Computed values

Cs2NiSnCl6 in Fm-3m / r²SCAN+rVV10 / maximum atomic magnetic moment μ_max 1.52 μB / spontaneous magnetization 0.00 T / lowest energy among non-FM spin configurations, referenced to FM -53.8 meV per magnetic atom
Mo4NiP in P4/mcc / DFT-r2SCAN / maximum atomic magnetic moment μ_max 0.33 μB / spontaneous magnetization 0.00 T / magnitude of the spin polarization at the Fermi level 0.0 % / lowest energy among non-FM spin configurations, referenced to FM -4 meV per magnetic atom